At the LAK on r2SCAN geometries level, an O atom (bonded to 2 Ga and 2 Zn; to 2 Ga and 1 Zn without the defect; 2.78 Å from the defect) at interstitial H (charge -1; as H on metal; nearest metals Zn at 1.7 Å, Zn at 1.8 Å, Ga at 3.0 Å, Ga at 3.1 Å and Ga at 3.1 Å) in amorphous GaZnO_x (Ga/Zn = 1/1) (remark: such values missed their lab check; a learned potential made the glass; usually not the lowest form at this charge) shows a C_Q(¹⁷O) of 4.07 MHz.
According to r2SCAN on r2SCAN+rVV10 geometries, a free-standing (001) slab of antipolar orthorhombic (Pbca) ZrO₂ with 6 cation layers (indexed on a 10.1 × 5.3 × 5.1 Å cell, bare, doped with 2 La for Zr and 1 O vacancy per 53 Å² cell, dopants in the outermost cation layer) (remark: the same calculation in r2SCAN+rVV10 missed its lab check; the doped film is only metastable with the dopants in the middle) has a segregation energy, E(La at site) − E(La at slab centre) of -1.184 eV per La.
At the r2SCAN with a full core hole level, an O atom (neighbours Ga at 1.87 Å (which has 4 O), Ga at 1.88 Å (4 O), Ga at 1.91 Å (4 O)) in amorphous In-Ga oxide (In:Ga = 1:2) (defect-free, quenched sample 5, 1 eV broadening, energy scale calibrated to ZnO's measured peak) (remark: not checked against measurements; a learned potential made the glass) shows a X-ray absorption cross-section σ at O K-edge peak 1 of 2 of 1.47 Mb and a σ_abs at O K-edge peak 2 of 2 of 1.15 Mb.
According to LAK on r2SCAN geometries, Si (Fd-3m) with Zn on 3.12% of the Si sites (1.5×10²¹ cm⁻³) (periodic array of neutral dopants, at the undoped r2SCAN lattice, no spin-orbit coupling) (remark: the same calculation in HSE06 missed its lab check) has a computed band gap change of the undoped host at the same hole concentration in a jellium background of 0.064 eV, an optical effective mass m*_opt of the dopant-free host with as many holes and a uniform neutralizing background of 0.456 mₑ and an unscreened free-carrier plasma energy of the dopant-free host under p-type jellium doping to the same carrier concentration of 3.06 eV.
At the TASK level, an O vacancy near the interface of nitrided SiO2 on Si(110) (0.6 Å into the amorphous SiO2 from interface 1, at a site bonded to 2 Si) (remark: one site in one model; shallow levels aren't counted) shows a single stable charge state over the full range of E_F in the Si gap of 0.00 e.
At the r²SCAN level, interstitial C in monoclinic ZrO2 (space group P21/c) (net spin 1 μB at charge -1 and 0 μB at charge -2, in a metastable form at charge -2) (remark: one charge is never the lowest (negative U); such barriers missed their lab check, and real ones can be far lower) shows a classical electron capture barrier at charge -1 from the configuration coordinate diagram of 0.00 eV and a Marcus barrier for electron capture in charge state -1 of 0.00 eV.
At the r2SCAN on HSE06 geometries level, the complex formed by a Mo-for-In substitution and a native O interstitial (Mo_In–Oᵢ) in bixbyite indium oxide (charge 0, spin 1/2, on the In site with 6 O at a mean 2.19 Å, about C1 symmetry, nucleus: Mo with 7 O at 1.80 to 2.38 Å, part of the defect and with the most spin) shows an integrated spin magnetization in the atom's Voronoi volume of 0.807 electrons.
At the HSE06 on r2SCAN geometries level, AlP (F-43m) with Cd on 6.25% of the Al sites (1.5×10²¹ cm⁻³) (periodic array of neutral dopants, at the undoped r2SCAN lattice, no spin-orbit coupling) (remark: this method missed its lab check) shows an optical effective mass of the undoped host at the same hole concentration in the rigid-band approximation of 0.638 mₑ and an unscreened intraband plasma energy ħω_p of the dopant-free host with the Fermi level rigidly shifted to the same hole density of 1.81 eV.
According to rev-vdW-DF2, Al_4 on clean rutile TiO₂(110) (lowest form found, unreacted with the surface) (remark: the same calculation in r2SCAN+rVV10 missed its lab check; an atom lies within the surface; the lowest form lies wholly beneath the top layer; depends on the slab's thickness) has an energy per atom relative to the bulk metal of -0.86 eV, a cluster binding energy per atom with respect to atoms in vacuum (> 0 if bound) of 4.21 eV and a fragmentation energy into adsorbed clusters of 2 and 2 atoms of -1.27 eV.
At the HSE06 on r2SCAN geometries level, a Ga atom (bonded to 5 O at 1.83 to 2.26 Å) in amorphous In-Ga-Zn oxide (In:Ga:Zn = 1:2:1) (defect-free, quenched sample 6) (remark: such values missed their lab check; a learned potential made the glass) shows a quadrupole interaction constant C_Q of the ⁷¹Ga nucleus of -18.5 MHz.
According to r2SCAN+rVV10, an O atom (bonded to 3 Cu of the surface) of the adsorbed product of the step OH* → O* + H* (earlier: OH is adsorbed alone) on bare Cu(111) slab (coverage 1.14 per nm²) (remark: the product may have lower forms) has a length of the shortest bond from oxygen to surface copper of 1.86 Å, a longest adsorbate–surface O–Cu bond of 1.89 Å and a height z (z = 0 at the top heavy atom of the adsorbate-free surface) of 1.2 Å.
According to r2SCAN ΔSCF on r2SCAN+rVV10 geometries, a C atom (in C2H5Zn; bonded to 2 H, C and Zn) of reacted ZnEt2 (split into C2H5Zn (on Ru) and C2H5 (on Ru)) on 0.25 ML O(hcp)/Ru(0001)-(2×2) (coverage 0.57 per nm²) (remark: its lab check passed, but had no case like this; other products may be lower) has a C 1s binding energy (referenced to the Fermi level, calibrated to one measured line) of 283.07 eV.
At the PBEsol ΔSCF on r2SCAN+rVV10 geometries level, a C atom (in C4F4; bonded to 2 C, and to Hf of the surface) of reacted hexafluorobutadiene (split into C4F4 (on Hf and O) and 2 × F (on Hf)) on clean monoclinic HfO₂(001) slab (coverage 0.95 per nm²) (remark: its lab check passed, but had no case like this; the surface is metastable, as it has a lower form; other products may be lower; less sure, as electrons probably drifted into a level that the hole pulls down) shows a C 1s BE (vs. E_vac of the adsorbate-free surface, one-point calibration to experiment) of 290.13 eV.
At the LAK on r2SCAN geometries level, an O atom (neighbours Ga at 1.80 Å (which has 4 O), Ga at 1.84 Å (3 O); 3.79 Å from the defect) at an O vacancy holding one H (charge -1; as H on metal; the missing O was bonded to 3 Ga; nearest metals Ga at 1.9 Å, Ga at 2.0 Å, Ga at 2.5 Å, Ga at 2.9 Å and Zn at 3.0 Å) in amorphous GaZnO_x (Ga/Zn = 5/1) (remark: such values missed their lab check; a learned potential made the glass; metals trap two of the electrons; includes a lasting rearrangement of the glass) shows a C_Q(¹⁷O) of 4.89 MHz and an asymmetry parameter η of the electric field gradient tensor of 0.86.
According to optB88-vdW//rev-vdW-DF2, CHOH* on (CH₃)₃CN-precovered Mo(321), 3.0 (CH₃)₃CN nm⁻² (1.67 nm² cell) (remark: the same calculation in rev-vdW-DF2 missed its lab check on clean surfaces; the layer rearranges into a lower form than its reference; the search may have missed a lower arrangement of the layer; the clean surface's cell may differ in width) has a change in adsorption energy relative to the clean surface (positive = weaker binding) of 0.30 eV.
At the RPBE level, Al at the Rh(111)/N-terminated wurtzite AlN(0001̄) coincidence interface (one solute atom per 0.75 nm², matched at 4:3 surface cells, rotated by 30°, AlN strained by -0.1% and -0.1%) (remark: not checked against measurements; an idealized interface, with no sites tried inside the AlN) shows a solute segregation energy to the lowest-energy site from a substitutional site in bulk Rh (negative if bound) of -0.29 eV.
According to PW6B95-D3(BJ)//ωB97X-D3(BJ), the gas-phase protolysis Rh(hfac)(CO)2 + HCOOH → Rh(HCOO)(CO)2 + Hhfac (Hhfac: hexafluoroacetylacetone (enol), hfac: hexafluoroacetylacetonate) (remark: the same calculation in ωB97M-V missed its lab check on transition metals' reaction enthalpies) has a H(products) − H(reactants) at 298 K of 52.4 kJ mol⁻¹.
According to B3LYP-D4/C-PCM, Si–O bond cleavage in Si(CH₂CH₂CF₃)(CH₃)₂-OSiH₃ (silylated oxide or low-k film cluster model) by OH⁻ in aqueous solution (3 further explicit waters, etchant at 1 mol/L, associative path) (remark: this method missed its lab check) has a Gibbs free energy increase at 25 °C between the two points that define the ωB97M-V barrier of 82.6 kJ mol⁻¹.
According to r2SCAN+rVV10, the band of the rock of CH2 bonded to C and N (mixed with the rock of CH3 bonded to C; the higher in wavenumber of 2 such; one mode per cell) at the reacting site after the step O-SiMe3* + SiH2(NEt2)2 → O-SiH2(NEt2)* + SiMe3(NEt2) (earlier: SiMe3(NMe2) binds at O-H and loses NMe2 as HNMe2) on (101) surface of α-cristobalite SiO₂ with 4.9 Q³ silanols/nm² (1.6 nm² cell) (remark: not checked against measurements; the product may have lower forms) has an I_IR per cell (E ⊥ surface) of 6.1 km/mol.
According to PW6B95-D3(BJ)//ωB97X-D3(BJ), the exit-channel complex of the gas-phase RhH(CO)₄ + O → Rh(CO)₄ + OH abstraction (triplet) (remark: not checked against measurements) has a 298 K enthalpy referenced to the isolated reactants of -230.7 kJ mol⁻¹.
At the HISS level, Ge on B's site in cubic BAs (space group F-43m) (net spin 0 μB at charge +1 and 1 μB at charge 0) shows a generalised configuration coordinate offset ΔQ between the +1 and 0 charge states of 0.35 amu^½ Å and a maximum atomic displacement between charge states +1 and 0 of 0.02 Å.
At the binary-encounter-Bethe (BEB) theory on G0W0 levels//ωB97X-D3(BJ) level, gaseous MgH(NiPr2) (name: (diisopropylamido)hydridomagnesium) (remark: not checked against measurements) shows a peak position of the electron-impact ionization cross section of 69 eV.
According to HSE06, a Ge-for-Zn substitution (Ge_Zn) in cubic zinc telluride (in its lowest form at each charge) (remark: not checked against measurements) has an elastic dipole P at charge +1, Fermi level at the valence band maximum, with P_ij = P δ_ij (positive for expansion of the host) of 4.2 eV.
According to r2SCAN+rVV10, single Nb atom on freestanding 1H-phase WSe₂ monolayer with both Se atoms removed from each of two neighbouring columns (at the transition state for passing through) has an atom-to-midplane distance of the sheet of 0.87 Å, a net atomic charge of Nb from Bader analysis of 0.82 e, a site-projected moment of Nb (Hirshfeld scheme) of 0.27 μB, a net spin moment of 1 μB, a nearest-neighbor Nb–W distance of 2.51 Å and a nearest-neighbor Nb–Se distance of 2.74 Å.
At the r2SCAN+rVV10 level, an isolated In adatom on Rh(111) (remark: this method missed its lab check on metal adatoms; the slab's magnetism may be an artefact) shows an adsorption energy relative to the free atom (negative = bound) of -3.727 eV.
At the RPBE ΔSCF on r2SCAN+rVV10 geometries level, an O atom (bonded to S) of intact adsorbed SOCl2 on Ir(111)-(2×2)-O (θ = 1/4, fcc sites) (coverage 0.98 per nm²) (remark: not checked against measurements; at best metastable, as a reacted form is lower) shows an O 1s binding energy shift relative to O bonded to S in gas-phase SOCl₂ (work function of the adsorbate-free surface added) of -2.81 eV.
At the r2SCAN ΔSCF on r2SCAN+rVV10 geometries level, an F atom (in F4Mo; bonded to Mo; F-Mo 1.83 Å) of reacted MoF6 (split into F4Mo (on Ga and O) and 2 × F (on Ga)) on clean β-Ga₂O₃(010) surface (coverage 0.73 per nm²) (remark: not checked against measurements; the surface is metastable, as it has a lower form; other products may be lower; less sure, as electrons probably drifted into a level that the hole pulls down) shows a F 1s core-level shift (CLS) from the line of F bound to Mo in gas-phase MoF₆ of -2.26 eV and a final-state relaxation contribution to the F 1s chemical shift from fluorine bonded to molybdenum in the free MoF₆ molecule of -1.80 eV.
According to r²SCAN, a Zn atom (bonded to 4 O and 1 H; to 4 O without the defect; 1.89 Å from the defect) at an O vacancy holding two H (charge 0; as two H on metals; the missing O was bonded to 4 Zn; nearest metals Zn at 1.7 Å, Zn at 2.0 Å, Zn at 2.5 Å, Zn at 3.1 Å and Zn at 3.4 Å) in amorphous InZnO_x (In/Zn = 1/3) (remark: not checked against measurements; a learned potential made the glass; includes a lasting rearrangement of the glass; with the core hole its sign may differ) has an initial-state chemical shift of the Zn 1s binding energy from its mean in the defect-free film of -0.31 eV and a change in the atom's initial-state Zn 1s binding energy on introducing the defect of -0.16 eV.
At the RPBE on rescaled r2SCAN geometries level, O migration by the interstitial mechanism in TaSi2 (space group P6222) (remark: not checked against measurements; reaching this path from the most stable site may cost more) shows a migration barrier for 3D diffusion without ZPE correction of 0.53 eV and an activation energy for three-dimensional migration including r2SCAN zero-point energy of 0.52 eV.
At the TASK level, an N vacancy–O complex in the interface region of SiO₂ on Si₃N₄ (1.8 Å into the amorphous Si3N4 from interface 1) (remark: one site in one model; shallow levels aren't counted) shows a most stable defect charge state with the Fermi energy at the amorphous Si₃N₄ valence-band edge of 1 e and a stable charge state at the CBM of amorphous Si₃N₄ of -1 e.
At the LAK on r2SCAN geometries level, an O atom (neighbours In at 2.14 Å (which has 6 O), In at 2.16 Å (6 O), In at 2.17 Å (5 O), In at 2.21 Å (5 O); 3.04 Å from the defect) at an O vacancy (charge 0; the missing O was bonded to 3 In; nearest metals In at 2.3 Å, In at 2.3 Å, In at 2.4 Å, In at 2.8 Å and In at 3.2 Å) in amorphous InZnO_x (In/Zn = 5/1) (remark: such values missed their lab check; a learned potential made the glass) shows a C_Q(¹⁷O) of 1.16 MHz and an asymmetry parameter η of the electric field gradient tensor of 0.63.
At the r²SCAN level, an O atom (bonded to 1 In, 1 Ga and 1 Zn; 3.06 Å from the defect) at an O vacancy with one H 2.1 Å away (charge -1; as H on metal; the missing O was bonded to 3 In; the metals nearest to the vacant site are In at 1.8 Å, In at 2.1 Å, In at 2.5 Å, In at 3.7 Å and In at 3.7 Å) in amorphous In-Ga-Zn-O (In:Ga:Zn = 3:1:2) (remark: such values missed their lab check; a learned potential made the glass; the structure isn't a minimum in HSE06; it may ionize in a larger cell; metals trap two of the electrons, and in HSE06 such forms are almost never as stable as charge +1) shows a C_Q(¹⁷O) of -4.48 MHz and an asymmetry parameter η of the electric field gradient tensor of 0.79.